DFT results

Crystal	Space group	Functional	Volume per atom [Å3/atom]
LiAgO2	C2/m	MACE-MPA-0 (machine-learned potential)	11.3
InGa4PAs4	R3m	PET-OMat-S+D3(BJ) (machine-learned potential)	23.5